First-principles data

Compound & Symmetry & System & Theory & DOS near E$_F$ (about ±0.4 eV) [states/eV per atom] \\
\hline
VCuGa2 & P4/mmm & neutral Ga-on-V antisite, 32-atom cell & WC & 0.491 \\
Ni$_3$Al$_2$ & Fdd2 & Ni-site Pd (site 1 of 2), 1 in 18 & r2SCAN & 0.598 \\